Calculated properties

MgIn2P2 in P6_3/mmc by PBEsol -> elastic constant C33 127.0 GPa, elastic constant C44 25.05 GPa, Poisson's ratio (Hill average) 0.274, longitudinal speed of sound in a polycrystal 4.750 km/s, transverse speed of sound in a polycrystal 2.653 km/s, elastic Debye temperature 311.8 K
InGa4P2As3 in R3m by LDA (remark: doubtful: it includes the strain energy of another functional's geometry) -> energy of formation -0.31 eV per atom
AuSn2 in I4/mcm by PBEsol (remark: without LO-TO splitting) -> top optical phonon 139 cm⁻¹
ZnHfN2 in I-42d by PET-OMat-S (machine-learned potential) -> volume 13.8 Å³ per atom
Sb2SnSe5 in P1, ε_biax = -2.4% in the (001) plane by r2SCAN+D3(BJ) -> lattice constant a 6.387 Å, lattice constant b 6.683 Å, lattice constant c 7.064 Å, density 4.848 g/cm³, mean distance to the nearest neighbour 2.557 Å, shortest distance from Sn to its first shell of neighbours 2.535 Å
RbTlGeCl5Br in Imm2 by PET-OMAD-S (machine-learned potential) -> bulk modulus 15 GPa
Lu3ScIn4 in I4/mmm by optPBE-vdW -> volume 24.6 Å³ per atom
CdZn3Se3Te in Pmm2, +2.4% uniaxial strain along [010], other dimensions held by PET-OMat-S (machine-learned potential) -> energy relative to the unstrained cell 3.868 meV/atom, uniaxial stress, positive in tension 1.901 GPa
CsCO3 in R-3c by mTASK -> reflectance at 589 nm 46.84 %, refractive index at 589 nm 0.208, extinction coefficient at 589 nm 0.323, refractive index at 193 nm 1.237, extinction coefficient at 193 nm 0.040
TiMo2CN2 in Cm by TM -> energy of formation -0.84 eV per atom
BaLaAuO4 in I4mm by r2SCAN -> lowest optical phonon at the zone centre (negative if imaginary) -65.56 cm⁻¹
As3P in P-1 by LDA -> volume 20.2 Å³ per atom
BaPbSe2 in P6_3/mmc by SG4 -> elastic constant C33 80.63 GPa, elastic constant C44 32.96 GPa, Poisson's ratio (Hill average) 0.290, longitudinal speed of sound in a polycrystal 3.359 km/s, transverse speed of sound in a polycrystal 1.826 km/s, elastic Debye temperature 192.3 K
ordered Ge0.25Si0.75 in R-3, ε_biax = +0.5% in the (0001) plane by PET-OMAD-S (machine-learned potential) -> volume 18.7 Å³ per atom
FeCo2Pb in Fm-3m by r2SCAN -> density of states within about 0.2 eV of the Fermi level 0.168 states/eV per atom, mean Fermi velocity 9.541 10⁵ m/s, spin polarisation near the Fermi level 80.69 %, largest spin moment on one atom 3.201 μB
RuCoNiAl3 in P3m1 by PBEsol -> energy of formation -0.65 eV per atom
In5GaN2Bi4 in C2 by r2SCAN -> energy of formation 0.10 eV per atom
CsNa2BiBr6 in R3, ε_biax = -2.4% in the (0001) plane by HSE06 -> calculated smallest direct gap 4.484 eV
SrIn5 in P6/mmm, +1.12% [11-20]/[0001] shear strain by OFR2 -> density of states within about 0.2 eV of the Fermi level 0.489 states/eV per atom, energy relative to the unstrained cell 0.176 meV/atom, shear stress 0.214 GPa
NaCaLaBr6 in P3 by r2SCAN -> density 4.443 g/cm³, mean distance to the nearest neighbour 3.058 Å, lattice constant a 8.018 Å, lattice constant c 4.573 Å, mean distance from the Br site to its 12 nearest neighbours 3.462 Å
WFe2Ni in P4/mmm, under 5 GPa by AM05 -> density of states within about 0.2 eV of the Fermi level 0.747 states/eV per atom, mean Fermi velocity 2.754 10⁵ m/s, spin polarisation near the Fermi level -48.06 %, largest spin moment on one atom 1.084 μB
ScInSb2S6 in R3m, ε_biax = -3% in the (0001) plane by GW (G0W0@PBEsol) -> calculated band gap 0.82 eV
TaNbSi3C5 in P3m1, at 4.5 GPa by r2SCAN -> volume 11.7 Å³ per atom
Ru2PtIn in I4/mmm by r2SCAN -> density of states within about 0.2 eV of the Fermi level 0.983 states/eV per atom, mean Fermi velocity 3.028 10⁵ m/s, Drude plasma energy (mean over directions) 4.592 eV, Drude plasma energy (in the basal plane) 4.760 eV, resistivity times mean free path, ρλ (mean over directions) 9.479 10⁻¹⁶ Ω m², resistivity times mean free path, ρλ (in the basal plane) 8.655 10⁻¹⁶ Ω m²